Calculated properties

crystal  symmetry  method  result
Mo$_2$Fe$_5$AlB$_2$  P4/mbm  r²SCAN  first-neighbor distance r(Fe–B) 2.03 Å; first-neighbor distance r(Fe–Al) 2.43 Å; first-neighbor distance r(Mo–B) 2.45 Å
Cu$_3$Mn$_5$Cl$_{16}$  Cm  r²SCAN+U  first-neighbor distance r(Cu–Cl) 2.28 Å; first-neighbor distance r(Mn–Cl) 2.47 Å
C$_7$H$_6$AgI$_2$NS  P2$_1$/c  r²SCAN+rVV10  first-neighbor distance r(N–H) 1.03 Å; first-neighbor distance r(C–H) 1.08 Å; first-neighbor distance r(C–N) 1.31 Å; nearest-neighbour spacing d(C–C) 1.38 Å; first-neighbor distance r(C–S) 1.69 Å; first-neighbor distance r(H–I) 2.57 Å
Ra3Mn2O8  R-3m  r²SCAN+U  first-neighbor distance r(Mn–O) 1.67 Å; first-neighbor distance r(Ra–O) 2.72 Å
ZnMnCl$_4$  P2/m  r²SCAN+U+rVV10  first-neighbor distance r(Zn–Cl) 2.46 Å; first-neighbor distance r(Mn–Cl) 2.53 Å
In$_4$SnBi$_4$  I4/m  r²SCAN+rVV10  first-neighbor distance r(In–Bi) 3.17 Å; first-neighbor distance r(In–Sn) 3.29 Å
Fr$_2$LiBiI$_6$  Fm$\bar{3}$m  r²SCAN+rVV10  first-neighbor distance r(Li–I) 2.94 Å; first-neighbor distance r(Bi–I) 3.05 Å; first-neighbor distance r(Fr–I) 4.24 Å
PmSm$_4$N$_5$  I4  r²SCAN  first-neighbor distance r(Sm–N) 2.50 Å; first-neighbor distance r(Pm–N) 2.51 Å
FeNi$_2$  C2/m  r²SCAN  first-neighbor distance r(Fe–Ni) 2.46 Å
RbPuRuO$_6$  Imma  r²SCAN  first-neighbor distance r(Ru–O) 1.87 Å; first-neighbor distance r(Pu–O) 2.03 Å; first-neighbor distance r(Rb–O) 3.25 Å
Y$_2$Pt  Cmc2$_1$  r²SCAN  first-neighbor distance r(Y–Pt) 2.89 Å
Mo$_2$Co$_3$Ir$_3$  P$\bar{6}$m2  r²SCAN  first-neighbor distance r(Mo–Co) 2.62 Å; first-neighbor distance r(Co–Ir) 2.63 Å; first-neighbor distance r(Mo–Ir) 2.65 Å